| Compound | Space group | observed | Functional | ΔEf [eV atom⁻¹] |
|---|---|---|---|---|
| tetragonal ordered SnS0.5Se0.5 | P4/mmm | - | DFT-PBE | -0.42 |
| tetragonal niobium(V) fluoride | I4/m | NbF5 (C2/m): formation enthalpy = -1813.8 kJ/mol, or -3.1331 eV/atom (298 K) | r2SCAN+D3(BJ) | -3.26 |